DFT results

Formula  System  Method  Remark  Result
a-InGaZnO (In:Ga:Zn = 1:2:1)  Zn atom (bonded to 3 O at 1.88 to 1.96 Å), no defects, quench #3  r2SCAN with semicore states  such values missed their lab check; a learned potential made the glass  QCC C_Q for Zn-67 52.1 MHz
one W atom on free-standing pristine monolayer 1T-TiS2  -  RPBE on r2SCAN+rVV10 geometries  not checked against measurements; a trap on the path costs more to leave; assumes that the spin changes freely  E_b for penetration through the sheet, from the landing site 0.60 eV